DFT results

At the MACE-MPA-0 (machine-learned potential) level, ruthenium-site osmium (Os_Ru) in tetragonal CaRuO4 (I4_1/amd, tetragonal) (sublattice concentration 1/8) shows a substitution energy E_sub of -0.53 eV.

According to mTASK, the (001) surface of Tl2TeCl2Br4 (C2/m) (12.1 Å film) has a valence band maximum below the vacuum level of 6.42 eV.